DFT results

Al<sub>3</sub>InN<sub>4</sub> (P-43m) | r2SCAN+D4 | mixing energy relative to InN and AlN in the F-43m structure: 60.74 meV atom⁻¹